baddeleyite-type HfO<sub>2</sub>, Y atom occupying a Hf lattice site (Y<sub>Hf</sub>), charge 0, spin 1/2, about C1 symmetry, nucleus: O with 3 Hf at 2.04 to 2.15 Å, 2.69 Å from the atom with the most spin by PBEsol on HSE06 geometries (remark: a lower, rearranged state exists) -> isotropic ¹⁷O hyperfine coupling a -1.66 MHz, axial ¹⁷O hyperfine coupling b (A∥ = a + 2b) -7.33 MHz, quadrupole coupling eQVzz/h of ¹⁷O -0.47 MHz, net spin on the atom (in its Voronoi cell) 0.046 electrons
α-Al2O3 [R-3c], Zn on Al's site, charge +1, spin 1, about C3 symmetry, nucleus: O with 4 Al at 1.87 to 1.99 Å, 2.63 Å from the atom with the most spin, mean of 3 alike by r2SCAN on HSE06 geometries (remark: in a test radical the isotropic part was over 25% off the all-electron value) -> isotropic ¹⁷O hyperfine coupling a -4.49 MHz, axial ¹⁷O hyperfine coupling b (A∥ = a + 2b) -5.18 MHz
α-quartz SiO2 [P3221], C on Si's site next to C on Si's site, charge +1, spin 1/2, about C1 symmetry, nucleus: O with 2 Si at 1.60 to 1.61 Å, 2.6 Å from the atom with the most spin by HSE06 hybrid DFT -> isotropic ¹⁷O hyperfine coupling a -8.60 MHz, axial ¹⁷O hyperfine coupling b (A∥ = a + 2b) -3.09 MHz, quadrupole coupling eQVzz/h of ¹⁷O -5.35 MHz, field-gradient asymmetry η 0.31, net spin on the atom (in its Voronoi cell) 0.015 electrons, net s spin on the atom (in its PAW sphere) 0.001 electrons
ZnGaInO<sub>4</sub> [P2/m], N interstitial defect (N<sub>i</sub>), Ga and Zn ordered in rows, charge +2, spin 1/2, about Cs symmetry, nucleus: O with 1 N at 1.36 Å and 1 Ga at 1.95 Å, 1.36 Å from the atom with the most spin by r2SCAN on HSE06 geometries (remark: in a test radical the isotropic part was over 25% off the all-electron value) -> isotropic ¹⁷O hyperfine coupling a -23.6 MHz, axial ¹⁷O hyperfine coupling b (A∥ = a + 2b) -22.1 MHz
monoclinic ZrO<sub>2</sub>, As atom occupying an O lattice site (As<sub>O</sub>), charge +2, spin 1/2, on the O site with 3 Zr at a mean 2.09 Å, about C1 symmetry, nucleus: O with 4 Zr at 2.14 to 2.31 Å, 2.81 Å from the atom with the most spin by DD-PBE0 on HSE06 geometries (remark: this charge is never the stable one) -> isotropic ¹⁷O hyperfine coupling a -17.5 MHz, axial ¹⁷O hyperfine coupling b (A∥ = a + 2b) -6.16 MHz, quadrupole coupling eQVzz/h of ¹⁷O 0.67 MHz, net spin on the atom (in its Voronoi cell) 0.046 electrons
HfZrO4 [Pc], La on Zr's site, polar orthorhombic phase, Hf and Zr in alternate (001) planes, charge 0, spin 1/2, about C1 symmetry, nucleus: O with 2 Zr at 2.03 to 2.18 Å and 1 Hf at 2.13 Å, 4.56 Å from the atom with the most spin by r2SCAN on HSE06 geometries (remark: a lower, rearranged state exists; in a test radical the isotropic part was over 25% off the all-electron value) -> isotropic ¹⁷O hyperfine coupling a -3.65 MHz, axial ¹⁷O hyperfine coupling b (A∥ = a + 2b) -3.98 MHz